First-principles data

compound  theory  remark  0 K thermochemical threshold energy [eV]
gas-phase dissociative electron attachment e⁻ + SiMeI2 → SiI2 + CH3⁻  B2GP-PLYP-D3(BJ)//ωB97X-D3(BJ)  not checked against measurements  2.16
the gas-phase dissociative ionization e⁻ + TaF5(NH3) → TaF5⁺ + NH3 + 2 e⁻  r2SCAN-D4//ωB97X-D3(BJ)  not checked against measurements  14.61